Formula  Symmetry  System  Functional  N(E) within ~0.4 eV of EF [states/eV per atom]
D019 Ti3In  P63/mmc  W substituting for Ti, 1 in 18  optB88-vdW  1.252